Simulation summary

crystal; symmetry; system; theory; remark; surface formation energy [J/m²]
tetragonal CuCd2InS4 (111); I-42m, No. 121; -; r²SCAN; may be polar; 0.65
orthorhombic CdAlBiTe (010); Pmn21, No. 31; -; r2SCAN+rVV10; -; 0.34
trigonal Bi4GeSe7 (10-11); P-3m1, No. 164; -; r²SCAN; perhaps lowered by a distortion; 0.30
triclinic LiNb2O5 (001); P1, No. 1; -; r²SCAN; -; 0.96
Sc3BO6; Pnma; (011) surface; r²SCAN; -; 1.48
rhombohedral Li3MgZn (20-25); R3m, No. 160; -; r²SCAN; -; 0.65
Ta2Au; P42/mnm; (201) surface; r²SCAN; -; 2.56
IrSb; P63/mmc; (10-10) surface; r²SCAN; -; 0.97
monoclinic Ag2S3 (11-2); C2/c, No. 15; -; r²SCAN; -; 0.26
orthorhombic Sr2CaWO6 (110); Pmmn, No. 59; -; r²SCAN; perhaps lowered by a distortion; 0.91
tetragonal Rb2AlF5 (100); P4/mmm, No. 123; -; r2SCAN+rVV10; -; 0.35
orthorhombic Ca2NiRh4B4 (133); Fmmm, No. 69; spin-unpolarized; r²SCAN; -; 1.88
rhombohedral Zr2Nb2C3 (10-17); R-3m, No. 166; -; r2SCAN+rVV10; -; 2.24
tetragonal La2Te (101); I4/mmm, No. 139; -; PBEsol; -; 0.85
orthorhombic Sc3AuO (121); Imma, No. 74; -; r2SCAN+rVV10; -; 1.81
Heusler ScNi2Al (331); -; spin-unpolarized; r2SCAN+rVV10; -; 2.05